DFT results

- MgCd2S2Se [Imm2], (100) face, 8.3 Å thick film: GGA-PBEsol electron affinity 4.16 eV
- cubic HgTe [F-43m], Ge substituting for Te (GeTe), 1 in every 27 substituted: PET-OMat-S+D3(BJ) (machine-learned potential) substitution energy E_sub 1.44 eV